DFT results

SnPb2Se3(100) surface in I4/mmm, 8.6 Å slab / HSE / IP 4.90 eV